crystal	space group	case	functional	remark	magneto-crystalline anisotropy energy per atom (positive values indicate an easy axis) [meV/atom]	magnetocrystalline anisotropy constant K (K > 0 for an easy axis) [MJ/m³]
Ir3Co4Pt	P4mm	-	GGA-PBEsol	doubtful: the k-mesh, or the interpolation on it, may be too coarse	-0.260	-3.364
Mn$_{2}$PtPdNi$_{2}$	P4/mmm	at p = 4 GPa	LDA	doubtful	0.318	4.220